DFT results

With RPBE//rev-vdW-DF2, we obtain for the reaction Ru(dmbd)(CO)3* + O* → Ru(CO)3* + CH3C(CH2)C(CH3)CH2O* on Ru(10-15) (dmbd: 2,3-dimethylbutadiene) (remark: only an estimate, as no saddle converged) an E_act vs. separately adsorbed reactants of 2.50 eV.